Q: What does SevenNet-l3i5 (machine-learned potential) give for neutral oxygen at an interstitial site (O_i) in Au8Cu in I4/mmm (27-atom host supercell, Cu-rich regime)?
A: The formation energy is 0.4 eV.

Q: What does WC give for CsNa2P in Pmmn?
A: The calculated widest gap near the Fermi level is 0.310 eV and the calculated gap between filled and empty levels is 0.310 eV.